First-principles data

1. vanadium digermanide (P6_222), (0001) plane strained biaxially by -2%: MACE-MPA-0 (machine-learned potential) cell volume per atom 14.2 Å³/atom
2. ordered CoGa0.8Al0.2 (P4/mmm), uniaxial strain ε = -0.75% along [110]: r²SCAN cell volume per atom 11.4 Å³/atom